Calculated properties

Formula	Space group	System	Theory	Remark	Result
bare (111)-oriented copper surface	-	ordered monolayer of the carboxylic acid C5H10O2 (R-COOH → RCOO* + ½ H2, R = butyl)	r²SCAN+rVV10 on rev-vdW-DF2 geometries	not checked against measurements; a small difference, which magnifies errors	energy change per molecule added on taking the packing density from 3.64 to 4.55 per nm² (negative if energy is released) -1.1 eV; energy change per molecule added on taking the packing density from 4.55 to 5.21 per nm² (negative if energy is released) -0.9 eV
amorphous InGaZnO₄ quenched at 3 K/ps	-	24 Ga atoms, quenched, defect-free, sample ID 3	r²SCAN	not checked against measurements; a learned potential made the glass	standard deviation of the initial-state Ga 1s core-level shift across atoms 0.28 eV; minimum minus mean Ga 1s binding energy in the initial-state approximation -0.60 eV; initial-state E_B,max − ⟨E_B⟩ for the Ga 1s level of these atoms 0.64 eV
a-SiBCN containing 8 at.% H (Si₂₈B₂₄N₅₄C₈H₁₀ cell)	-	reaction B-N + HF → B-F + H-N of one molecule with one B-N bond, at one 1.45 Å bond picked for a low transition state and for a low product, with the attacked B bonded to 3 N, and the leaving N to 1 H and 2 B at angles of 104° and 118° to the bond	PBE0-D3(BJ) on r²SCAN+rVV10 geometries	the glass is a bond-switching model; this glass's gap and easiest reactions may be those of defects; the highest of 2 saddles; the attacked bond doesn't fully break	theoretical HOMO–LUMO gap of the transition-state cell at Γ 4.10 eV
polar Pca2₁ HfO₂ with cation-site fractions of 3.12% Si and 3.12% Ti	-	σ = 0, Hf₃₀SiTiO₆₄ SQS (one configuration), monodomain, direction 1 = longest axis, direction 3 = +P defined from the fluorite structure	HSE06	not checked against measurements	elastic stiffness constant C44 91 GPa; elastic stiffness constant C55 57 GPa; elastic stiffness constant C66 112 GPa
wurtzite GaN	-	point defect Ni_Ga, net spin moment: 3 μB for charge 0, 2 μB for charge -1	r²SCAN	from an extrapolated curve; such barriers missed their lab check, and real ones can be far lower	classical e⁻ capture barrier (CCD curve crossing, q_initial = 0) 0.09 eV
surface reaction RhF₆* → RhF₅* + F* on the Si-terminated MnP-type RhSi(011) surface (axes b < a < c)	-	-	r²SCAN+rVV10//rev-vdW-DF2	this method puts whole depositions too far uphill	ΔE_rxn (species adsorbed separately) -3.01 eV
gas-phase reaction Ga(tBu)3 + NH3 → Ga(tBu)2(NH2) + isobutane	-	-	ωB97M-V//PBE0-D3(BJ)	not checked against measurements	reaction enthalpy at 298 K -87.1 kJ mol⁻¹; free energy change ΔG for the reaction at 298 K, 1 bar -98 kJ mol⁻¹; free energy change ΔG for the reaction at 500 K, 1 bar -106 kJ mol⁻¹; free energy change ΔG for the reaction at 700 K, 1 bar -113 kJ mol⁻¹
low-cristobalite SiO₂(101) (single-silanol coverage: 4.9 nm⁻²)	-	band of the rock of CH3 bonded to N (the 3rd highest in wavenumber of 3 such; 2 modes per cell) at the reacting site after the step O-Hf(C5H5)(NMe2)2* → O-HfH(C5H5)(NMe2)* + MeN=CH2 (earlier: HfCp(NMe2)3 binds at O-H and loses NMe2 as HNMe2), computational cell 1.6 nm² in area	PBEsol	not checked against measurements; the product may have lower forms; rough, from few k-points	infrared band strength per cell, summed over the two in-plane axes 1.5 km/mol
amorphous In-Ga oxide (In:Ga = 1:1)	-	O atom (bonded to 2 In and 1 Ga; to 3 In and 1 Ga without the defect; 1.67 Å from the defect) at an O vacancy (charge +2; the missing O was bonded to 3 In; nearest metals In at 1.9 Å, In at 2.3 Å, In at 2.4 Å, In at 3.1 Å and Ga at 3.2 Å)	r²SCAN	not checked against measurements; a learned potential made the glass; without the cell's charged background, about 0.2 eV higher per unit of positive charge; with the core hole its sign may differ	initial-state contribution to the O 1s binding energy shift from the average over O atoms in the defect-free film 0.07 eV; O 1s BE shift (initial state only, same atom, defective minus pristine) 0.03 eV
gas-phase dissociative electron attachment e⁻ + ZnCl(NMe2) → Zn(NMe2) + Cl⁻	-	-	CCSD(T)//ωB97X-D3(BJ)	not checked against measurements	0 K thermochemical threshold energy 1.15 eV
the gas-phase ion-pair formation e⁻ + GeMe2(OMe)2 → GeMe(OMe)2⁺ + CH3⁻ + e⁻	-	-	B2GP-PLYP-D3(BJ)//ωB97X-D3(BJ)	not checked against measurements	0 K thermochemical threshold energy 9.96 eV
single Ru atom on Se-deficient freestanding monolayer 1T-HfSe₂, with a closest pair of Se atoms removed from the top and bottom surfaces	-	at the top of the penetration barrier	r²SCAN+rVV10	-	atom-to-midplane distance of the sheet 0.44 Å; Q_B(Ru) -0.73 e; site-projected moment of Ru (Hirshfeld scheme) 0.00 Bohr magnetons; total spin moment of the cell 0 Bohr magnetons; r_min(Ru–Hf) 2.35 Å; r_min(Ru–Se) 2.57 Å
wurtzite MgO with 5 Be for Mg in 16 formula units	-	most stable of the configurations tested, unstressed, P1 space group	r²SCAN+rVV10	not checked against measurements; the wurtzite cell's phonons weren't tested	mean bond distance around Mg 2.005 Å; Mg effective coordination number 4.5; mean bond distance around Be 1.659 Å; Be effective coordination number 3.7
CaPt₅	P6/mmm, no. 191	relaxed using the r2SCAN functional	r²SCAN + Boltzmann transport with a constant mean free path	this method missed its lab check; the mean Hall coefficient's sign depends on the scattering that is assumed; the bands' parts of the mean Hall coefficient nearly cancel, so unequal scattering could change even its sign	295 K ordinary Hall coeff. (low field, B along a, − for electrons, + for holes) -2.09 ×10⁻¹⁰ m³/C; ordinary Hall resistivity per unit field ρ_H/B at 295 K for weak B along c (negative for electron-like conduction) -0.565 ×10⁻¹⁰ m³/C; ordinary ⟨R_H⟩ (295 K, B → 0, orientation average) -1.58 ×10⁻¹⁰ m³/C
one Nb atom on suspended graphene with a H-saturated double vacancy, each of its 4 edge atoms bearing one H	-	-	RPBE on r²SCAN+rVV10 geometries	not checked against measurements; a trap on the path costs more to leave; leaving the opening costs more	barrier to cross the sheet from its landing position 1.03 eV
the reaction Pt(CH2CHCH2)2(g) + SiH3CH3(g) → PtSi(s) + CH3CHCH2(g) + C2H4(g) + C2H2(g) + 2 H2(g)	-	-	ωB97M(2) with measured sublimation enthalpies and rev-vdW-DF2's formation energy of the solid	the same calculation in ωB97M-V missed its lab check	enthalpy change of the reaction at 298 K 0.11 eV